First-principles data

[HSE06] Sr- and W-codoped o-HfO2 (Pca2₁), Sr at 3.12% and W at 3.12% of the cation sublattice, stress-free, one quasi-random Hf30SrWO64 cell: mean static permittivity (at fixed strain) = 22.3, static permittivity along the long axis a (at fixed strain) = 19.3, static permittivity along b (at fixed strain) = 24.2, static permittivity along the polar axis c (at fixed strain) = 23.5